Q: What does DFT-r2SCAN give for an isolated Cu impurity in Mg2Sc2Zr6C3N7 [Cmmm, orthorhombic]?
A: The Cu solution enthalpy is 3.44 eV, the solution energy of Cu referenced to its chemical potential at saturation is 3.58 eV and the Cu solute misfit volume ΔV is 0.6 Å^3.

Task: estimate the DFT-r2SCAN result for an isolated Cu impurity in HfWC2 [R3m, rhombohedral].
Answer: Cu solution enthalpy 3.18 eV, solution energy of Cu referenced to its chemical potential at saturation 3.18 eV, Cu solute misfit volume ΔV 9.6 Å^3 and ΔH_sol(saturation) − ΔH_sol(elemental reference) 0.00 eV

Q: What does DFT-r2SCAN give for an isolated Cu impurity in Zr3Ge2 [P4/mbm, tetragonal]?
A: The Cu solution enthalpy is 0.61 eV, the solution energy of Cu referenced to its chemical potential at saturation is 0.69 eV, the Cu solute misfit volume ΔV is -1.5 Å^3 and the ΔH_sol(saturation) − ΔH_sol(elemental reference) is 0.07 eV.

Q: What does DFT-r2SCAN give for an isolated Cu impurity in TiTaWC3 [Cmcm, orthorhombic]?
A: The Cu solution enthalpy is 3.16 eV, the solution energy of Cu referenced to its chemical potential at saturation is 3.16 eV, the Cu solute misfit volume ΔV is 0.2 Å^3 and the ΔH_sol(saturation) − ΔH_sol(elemental reference) is 0.00 eV.

Q: What does DFT-r2SCAN give for a dilute Cu solute in CrCoB8 [P2/m]?
A: The Cu solution enthalpy is 1.57 eV, the solution energy of Cu referenced to its chemical potential at saturation is 1.57 eV, the Cu solute misfit volume ΔV is 2.3 Å^3 and the ΔH_sol(saturation) − ΔH_sol(elemental reference) is 0.00 eV.

Q: What does DFT-r2SCAN give for an isolated Cu impurity in Ti5B2C3 [Cmmm, orthorhombic]?
A: The Cu solution enthalpy is 1.61 eV, the solution energy of Cu referenced to its chemical potential at saturation is 1.69 eV, the Cu solute misfit volume ΔV is 7.3 Å^3 and the ΔH_sol(saturation) − ΔH_sol(elemental reference) is 0.08 eV.

Task: estimate the DFT-r2SCAN result for an isolated Cu impurity in ScHfCN [P4/mmm, tetragonal].
Answer: Cu solution enthalpy 1.62 eV, solution energy of Cu referenced to its chemical potential at saturation 1.94 eV, Cu solute misfit volume ΔV 11.3 Å^3 and ΔH_sol(saturation) − ΔH_sol(elemental reference) 0.32 eV

Task: estimate the DFT-PBEsol result for an isolated Cu impurity in Ta3WN4 [P-6m2, hexagonal].
Answer: Cu solution enthalpy -0.10 eV, solution energy of Cu referenced to its chemical potential at saturation -0.10 eV, Cu solute misfit volume ΔV -0.9 Å^3 and ΔH_sol(saturation) − ΔH_sol(elemental reference) 0.00 eV